Computed values

[rev-vdW-DF2] monoclinic ordered Ge₁.₅Si₁.₅N₄ in Pm, no. 6, ε_[001] = +1%, uniaxial: effective mass of electrons = 0.37 m_0
[GGA-PBE] PbMg2S2Se in P3m1: V/N = 28 Å3/atom
[MACE-MPA-0 (machine-learned potential)] hexagonal CaTe (calcium telluride) in P6₃/mmc, no. 194: Hill-averaged shear modulus GH = 7.22 GPa, isotropic Young's modulus in the Voigt–Reuss–Hill (VRH) scheme = 19.98 GPa, VRH Poisson's ratio = 0.383
[GGA-PBEsol] hexagonal NbYN₂S in P6̄m2, no. 187, ε_[0001] = -0.5%, uniaxial: softest optical mode frequency at q = 0 (negative if unstable) = 74.95 1/cm
[r²SCAN] monoclinic Si₁₁C in Pm, no. 6, +0.5% isotropic strain within the (001) plane: V/N = 18 Å3/atom
[GGA-PBEsol] RuCoPtNi in Pmm2: density ρ = 13.98 g cm⁻³, average nearest-neighbour interatomic distance = 2.527 Å, lattice parameter a = 2.625 Å, lattice parameter b = 3.537 Å, unit-cell parameter c = 5.292 Å, ⟨dNN⟩ (Ru site, 12-fold coordination) = 2.566 Å
[HSE06] trigonal indium scandium oxide InScO₃ in P3m1, no. 156, -2.4% isotropic strain within the (112̄0) plane: computed band gap = 3.7 eV
[r²SCAN] C36 NbCo2 in P63/mmc (remark: doubtful: it includes the strain energy of another functional's geometry): formation energy from the elements = 0.0 eV per atom [measured: NbCo2 (Fd-3m): formation enthalpy -13.7 kcal/mol, or -0.198 eV/atom (298 K)]
[MACE-MPA-0 (machine-learned potential)] cubic ordered PbZr₀.₅Ti₀.₅O₃ in Fm3̄m, no. 225, at a pressure of 5 GPa: V/N = 13 Å3/atom
[r²SCAN] monoclinic ordered Zr₀.₅Ti₀.₅Si in P2₁/m, no. 11, +1.6% isotropic strain within the (001) plane: computed band gap = 0.0 eV
[MACE-MPA-0 (machine-learned potential)] trigonal cadmium manganese telluride CdMnTe₂ in P3̄m1, no. 164, ε_[0001] = -1%, uniaxial: E_strain = 0.342 meV per atom, uniaxial stress (+ tensile, − compressive) = -0.409 GPa
[SevenNet-l3i5 (machine-learned potential)] cubic titanium indium nitride Ti₃InN₄ in Pm3̄m, no. 221: softest optical mode frequency at q = 0 (negative if unstable) = 135.4 1/cm
[LDA] monoclinic AgP₂VSe₆ in C2, no. 5 (remark: doubtful: it includes the strain energy of another functional's geometry): formation energy from the elements = -0.2 eV per atom
[optB88-vdW] tetragonal AgH₂N in P4₂/ncm, no. 138: V/N = 9 Å3/atom
[PET-OMAD-S (machine-learned potential)] HfTiO4 in I-4m2, -1% uniaxial strain along [001]: softest optical mode frequency at q = 0 (negative if unstable) = -103.0 1/cm
[PET-OMat-S (machine-learned potential)] monoclinic Ru-Co compound RuCo in Cm, no. 8: bulk elastic modulus = 193 GPa